crystal	case	functional	remark	result
gaseous FeBr(CO)3	name: bromotricarbonyliron	binary-encounter-Bethe (BEB) theory on Hartree-Fock orbitals with an ωB97M-V threshold	not checked against measurements; a ground state's spin is unsure	electron-impact ionization rate coefficient (Maxwellian electrons, kT = 2 eV) 4e-16 m³/s; electron-impact ionization rate coefficient (Maxwellian electrons, kT = 3 eV) 2.9e-15 m³/s; electron-impact ionization rate coefficient (Maxwellian electrons, kT = 5 eV) 1.8e-14 m³/s
gaseous ScEt2(OH)	name: diethyl(hydroxo)scandium	binary-encounter-Bethe (BEB) theory on G0W0 levels//ωB97X-D3(BJ)	not checked against measurements	electron-impact ionization rate coefficient (Maxwellian electrons, kT = 2 eV) 8.6e-16 m³/s; electron-impact ionization rate coefficient (Maxwellian electrons, kT = 3 eV) 5.5e-15 m³/s; electron-impact ionization rate coefficient (Maxwellian electrons, kT = 5 eV) 3.1e-14 m³/s; electron-impact ionization rate coefficient (Maxwellian electrons, kT = 10 eV) 1.4e-13 m³/s
gaseous SbCl2(NEt2)	name: dichloro(diethylamido)antimony	binary-encounter-Bethe (BEB) theory on Hartree-Fock orbitals with an ωB97M-V threshold	not checked against measurements	electron-impact ionization rate coefficient (Maxwellian electrons, kT = 2 eV) 5.5e-16 m³/s; electron-impact ionization rate coefficient (Maxwellian electrons, kT = 3 eV) 4.4e-15 m³/s; electron-impact ionization rate coefficient (Maxwellian electrons, kT = 5 eV) 2.9e-14 m³/s; electron-impact ionization rate coefficient (Maxwellian electrons, kT = 10 eV) 1.6e-13 m³/s
gaseous TaCl2(OH)	name: dichloro(hydroxo)tantalum	binary-encounter-Bethe (BEB) theory on G0W0 levels//ωB97X-D3(BJ)	not checked against measurements; a ground state's spin is unsure; spin-contaminated	electron-impact ionization rate coefficient (Maxwellian electrons, kT = 2 eV) 1e-15 m³/s; electron-impact ionization rate coefficient (Maxwellian electrons, kT = 3 eV) 5.5e-15 m³/s; electron-impact ionization rate coefficient (Maxwellian electrons, kT = 5 eV) 2.7e-14 m³/s; electron-impact ionization rate coefficient (Maxwellian electrons, kT = 10 eV) 1.2e-13 m³/s
gaseous Ru(allyl)(CO)2	name: (allyl)dicarbonylruthenium	binary-encounter-Bethe (BEB) theory on G0W0 levels//ωB97X-D3(BJ)	not checked against measurements	electron-impact ionization rate coefficient (Maxwellian electrons, kT = 2 eV) 8.6e-16 m³/s; electron-impact ionization rate coefficient (Maxwellian electrons, kT = 3 eV) 5.6e-15 m³/s; electron-impact ionization rate coefficient (Maxwellian electrons, kT = 5 eV) 3.1e-14 m³/s; electron-impact ionization rate coefficient (Maxwellian electrons, kT = 10 eV) 1.5e-13 m³/s
gaseous PH2Me	name: methylphosphine	binary-encounter-Bethe (BEB) theory on G0W0 levels//ωB97X-D3(BJ)	not checked against measurements	electron-impact ionization rate coefficient (Maxwellian electrons, kT = 2 eV) 2.4e-16 m³/s; electron-impact ionization rate coefficient (Maxwellian electrons, kT = 3 eV) 1.9e-15 m³/s; electron-impact ionization rate coefficient (Maxwellian electrons, kT = 5 eV) 1.2e-14 m³/s; electron-impact ionization rate coefficient (Maxwellian electrons, kT = 10 eV) 6e-14 m³/s
gaseous Sc(OEt)3	name: triethoxoscandium	binary-encounter-Bethe (BEB) theory on Hartree-Fock orbitals with an ωB97M-V threshold	not checked against measurements	electron-impact ionization rate coefficient (Maxwellian electrons, kT = 2 eV) 3.8e-16 m³/s; electron-impact ionization rate coefficient (Maxwellian electrons, kT = 3 eV) 3.5e-15 m³/s; electron-impact ionization rate coefficient (Maxwellian electrons, kT = 5 eV) 2.5e-14 m³/s; electron-impact ionization rate coefficient (Maxwellian electrons, kT = 10 eV) 1.5e-13 m³/s
gaseous Sc(NH2)	name: amidoscandium	binary-encounter-Bethe (BEB) theory on G0W0 levels//ωB97X-D3(BJ)	not checked against measurements	electron-impact ionization rate coefficient (Maxwellian electrons, kT = 2 eV) 2.3e-15 m³/s; electron-impact ionization rate coefficient (Maxwellian electrons, kT = 3 eV) 9e-15 m³/s; electron-impact ionization rate coefficient (Maxwellian electrons, kT = 5 eV) 3.1e-14 m³/s; electron-impact ionization rate coefficient (Maxwellian electrons, kT = 10 eV) 9.5e-14 m³/s
gaseous BHCl	name: chlorohydridoboron	binary-encounter-Bethe (BEB) theory on G0W0 levels//ωB97X-D3(BJ)	not checked against measurements	electron-impact ionization rate coefficient (Maxwellian electrons, kT = 2 eV) 1.8e-16 m³/s; electron-impact ionization rate coefficient (Maxwellian electrons, kT = 3 eV) 1.3e-15 m³/s; electron-impact ionization rate coefficient (Maxwellian electrons, kT = 5 eV) 8.3e-15 m³/s; electron-impact ionization rate coefficient (Maxwellian electrons, kT = 10 eV) 4.2e-14 m³/s
gaseous SnMe2Br2	name: dibromodimethyltin	binary-encounter-Bethe (BEB) theory on G0W0 levels//ωB97X-D3(BJ)	not checked against measurements	electron-impact ionization rate coefficient (Maxwellian electrons, kT = 2 eV) 5.8e-16 m³/s; electron-impact ionization rate coefficient (Maxwellian electrons, kT = 3 eV) 4.8e-15 m³/s; electron-impact ionization rate coefficient (Maxwellian electrons, kT = 5 eV) 3.1e-14 m³/s; electron-impact ionization rate coefficient (Maxwellian electrons, kT = 10 eV) 1.5e-13 m³/s
gaseous RuMe(CO)2	name: dicarbonyl(methyl)ruthenium	binary-encounter-Bethe (BEB) theory on G0W0 levels//ωB97X-D3(BJ)	not checked against measurements	electron-impact ionization rate coefficient (Maxwellian electrons, kT = 2 eV) 6.2e-16 m³/s; electron-impact ionization rate coefficient (Maxwellian electrons, kT = 3 eV) 4.2e-15 m³/s; electron-impact ionization rate coefficient (Maxwellian electrons, kT = 5 eV) 2.4e-14 m³/s; electron-impact ionization rate coefficient (Maxwellian electrons, kT = 10 eV) 1.1e-13 m³/s
gaseous GaCl(NMe3)	name: chloro(trimethylamine)gallium	binary-encounter-Bethe (BEB) theory on G0W0 levels//ωB97X-D3(BJ)	not checked against measurements	electron-impact ionization rate coefficient (Maxwellian electrons, kT = 2 eV) 7.2e-16 m³/s; electron-impact ionization rate coefficient (Maxwellian electrons, kT = 3 eV) 5e-15 m³/s; electron-impact ionization rate coefficient (Maxwellian electrons, kT = 5 eV) 2.9e-14 m³/s; electron-impact ionization rate coefficient (Maxwellian electrons, kT = 10 eV) 1.4e-13 m³/s
gaseous C2H5F	name: fluoroethane	binary-encounter-Bethe (BEB) theory on G0W0 levels//ωB97X-D3(BJ)	not checked against measurements	electron-impact ionization rate coefficient (Maxwellian electrons, kT = 2 eV) 4.2e-17 m³/s; electron-impact ionization rate coefficient (Maxwellian electrons, kT = 3 eV) 5.6e-16 m³/s; electron-impact ionization rate coefficient (Maxwellian electrons, kT = 5 eV) 5.2e-15 m³/s; electron-impact ionization rate coefficient (Maxwellian electrons, kT = 10 eV) 3.5e-14 m³/s
gaseous PH(NEtMe)2	name: bis(ethylmethylamino)phosphine	binary-encounter-Bethe (BEB) theory on G0W0 levels//ωB97X-D3(BJ)	not checked against measurements	electron-impact ionization rate coefficient (Maxwellian electrons, kT = 2 eV) 9.1e-16 m³/s; electron-impact ionization rate coefficient (Maxwellian electrons, kT = 3 eV) 6.3e-15 m³/s; electron-impact ionization rate coefficient (Maxwellian electrons, kT = 5 eV) 3.8e-14 m³/s; electron-impact ionization rate coefficient (Maxwellian electrons, kT = 10 eV) 1.9e-13 m³/s
gaseous SiH(NH2)	name: amidohydridosilicon	binary-encounter-Bethe (BEB) theory on G0W0 levels//ωB97X-D3(BJ)	not checked against measurements	electron-impact ionization rate coefficient (Maxwellian electrons, kT = 2 eV) 4.2e-16 m³/s; electron-impact ionization rate coefficient (Maxwellian electrons, kT = 3 eV) 2.7e-15 m³/s; electron-impact ionization rate coefficient (Maxwellian electrons, kT = 5 eV) 1.4e-14 m³/s; electron-impact ionization rate coefficient (Maxwellian electrons, kT = 10 eV) 6e-14 m³/s
gaseous Rh(SiH3)(CO)	name: carbonyl(silyl)rhodium	binary-encounter-Bethe (BEB) theory on G0W0 levels//ωB97X-D3(BJ)	not checked against measurements	electron-impact ionization rate coefficient (Maxwellian electrons, kT = 2 eV) 8.1e-16 m³/s; electron-impact ionization rate coefficient (Maxwellian electrons, kT = 3 eV) 5.1e-15 m³/s; electron-impact ionization rate coefficient (Maxwellian electrons, kT = 5 eV) 2.7e-14 m³/s; electron-impact ionization rate coefficient (Maxwellian electrons, kT = 10 eV) 1.2e-13 m³/s
gaseous SiMe2I2	name: diiododimethylsilane	binary-encounter-Bethe (BEB) theory on G0W0 levels//ωB97X-D3(BJ)	not checked against measurements	electron-impact ionization rate coefficient (Maxwellian electrons, kT = 2 eV) 9.3e-16 m³/s; electron-impact ionization rate coefficient (Maxwellian electrons, kT = 3 eV) 6.8e-15 m³/s; electron-impact ionization rate coefficient (Maxwellian electrons, kT = 5 eV) 3.9e-14 m³/s; electron-impact ionization rate coefficient (Maxwellian electrons, kT = 10 eV) 1.7e-13 m³/s
gaseous SiH(OMe)	name: hydrido(methoxo)silicon	binary-encounter-Bethe (BEB) theory on G0W0 levels//ωB97X-D3(BJ)	not checked against measurements	electron-impact ionization rate coefficient (Maxwellian electrons, kT = 2 eV) 3.6e-16 m³/s; electron-impact ionization rate coefficient (Maxwellian electrons, kT = 3 eV) 2.4e-15 m³/s; electron-impact ionization rate coefficient (Maxwellian electrons, kT = 5 eV) 1.4e-14 m³/s; electron-impact ionization rate coefficient (Maxwellian electrons, kT = 10 eV) 6.6e-14 m³/s
gaseous SiHF2Br	name: bromodifluorosilane	binary-encounter-Bethe (BEB) theory on G0W0 levels//ωB97X-D3(BJ)	not checked against measurements	electron-impact ionization rate coefficient (Maxwellian electrons, kT = 2 eV) 1.1e-16 m³/s; electron-impact ionization rate coefficient (Maxwellian electrons, kT = 3 eV) 1.1e-15 m³/s; electron-impact ionization rate coefficient (Maxwellian electrons, kT = 5 eV) 8.9e-15 m³/s; electron-impact ionization rate coefficient (Maxwellian electrons, kT = 10 eV) 5.3e-14 m³/s
gaseous Ge(NH2)(dmamp)	name: amido(1-dimethylamino-2-methyl-2-propoxo)germanium	binary-encounter-Bethe (BEB) theory on Hartree-Fock orbitals with an ωB97M-V threshold	not checked against measurements	electron-impact ionization rate coefficient (Maxwellian electrons, kT = 2 eV) 8.9e-16 m³/s; electron-impact ionization rate coefficient (Maxwellian electrons, kT = 3 eV) 5.6e-15 m³/s; electron-impact ionization rate coefficient (Maxwellian electrons, kT = 5 eV) 3.3e-14 m³/s; electron-impact ionization rate coefficient (Maxwellian electrons, kT = 10 eV) 1.7e-13 m³/s
gaseous ZnMePh	name: methyl(phenyl)zinc	binary-encounter-Bethe (BEB) theory on G0W0 levels//ωB97X-D3(BJ)	not checked against measurements	electron-impact ionization rate coefficient (Maxwellian electrons, kT = 2 eV) 7.6e-16 m³/s; electron-impact ionization rate coefficient (Maxwellian electrons, kT = 3 eV) 5.3e-15 m³/s; electron-impact ionization rate coefficient (Maxwellian electrons, kT = 5 eV) 3.1e-14 m³/s; electron-impact ionization rate coefficient (Maxwellian electrons, kT = 10 eV) 1.5e-13 m³/s
gaseous Se(NHMe)(NEtMe)	name: (ethylmethylamido)(methylamido)selenium	binary-encounter-Bethe (BEB) theory on G0W0 levels//ωB97X-D3(BJ)	not checked against measurements	electron-impact ionization rate coefficient (Maxwellian electrons, kT = 2 eV) 8.7e-16 m³/s; electron-impact ionization rate coefficient (Maxwellian electrons, kT = 3 eV) 5.8e-15 m³/s; electron-impact ionization rate coefficient (Maxwellian electrons, kT = 5 eV) 3.3e-14 m³/s; electron-impact ionization rate coefficient (Maxwellian electrons, kT = 10 eV) 1.6e-13 m³/s
gaseous Hf(NMe2)2(OEt)	name: bis(dimethylamido)(ethoxo)hafnium	binary-encounter-Bethe (BEB) theory on G0W0 levels//ωB97X-D3(BJ)	not checked against measurements	electron-impact ionization rate coefficient (Maxwellian electrons, kT = 2 eV) 2.5e-15 m³/s; electron-impact ionization rate coefficient (Maxwellian electrons, kT = 3 eV) 1.2e-14 m³/s; electron-impact ionization rate coefficient (Maxwellian electrons, kT = 5 eV) 5.5e-14 m³/s; electron-impact ionization rate coefficient (Maxwellian electrons, kT = 10 eV) 2.4e-13 m³/s
gaseous ReS3	name: rhenium trisulfide	binary-encounter-Bethe (BEB) theory on G0W0 levels//ωB97X-D3(BJ)	not checked against measurements	electron-impact ionization rate coefficient (Maxwellian electrons, kT = 2 eV) 6.9e-16 m³/s; electron-impact ionization rate coefficient (Maxwellian electrons, kT = 3 eV) 5.2e-15 m³/s; electron-impact ionization rate coefficient (Maxwellian electrons, kT = 5 eV) 3.1e-14 m³/s; electron-impact ionization rate coefficient (Maxwellian electrons, kT = 10 eV) 1.4e-13 m³/s